Simulation summary

alpha-Al2O3 (space group R-3c), P on Al's site, charge -3, spin 1/2, about C1 symmetry, nucleus: O with 3 Al at 1.77 to 1.83 Å, 2.38 Å from the atom with the most spin / r2SCAN on HSE06 geometries (remark: this charge is never the stable one) / ¹⁷O nuclear quadrupole coupling e²Qq/h: 3.41 MHz / Voronoi atomic spin population ρ: 0.085 electrons
alpha-quartz SiO$_2$, substitutional P on the Si site paired with substitutional P on the Si site, charge +1, spin 1/2, about C1 symmetry, nucleus: O with 1 P at 1.55 Å and 1 Si at 1.67 Å, 4.24 Å from the atom with the most spin / r2SCAN on HSE06 geometries (remark: this charge is never the stable one) / ¹⁷O nuclear quadrupole coupling e²Qq/h: -6.75 MHz / Voronoi atomic spin population ρ: 0.017 electrons